Simulation summary

N₁₈.₁₈O₄₅.₄₅Si₃₆.₃₆ glass, Agᵢ, mean over sites / HSE06 (remark: this method failed its lab check in oxides; a learned potential made the glass; HSE06 spreads holes too much in silica) / trap level E_t − E_v (1+/0): 3.49 eV / trap depth E_c − E_t (1+/0): 1.97 eV / trap level E_t − E_v (0/1-): 3.71 eV / trap depth E_c − E_t (0/1-): 1.74 eV / trap level E_t − E_v (1+/1-): 3.60 eV / trap depth E_c − E_t (1+/1-): 1.86 eV
La₂O₃-doped SiO₂ glass (3.6 mol% La₂O₃) / r2SCAN (remark: a learned potential made the glass) / static k value: 5.316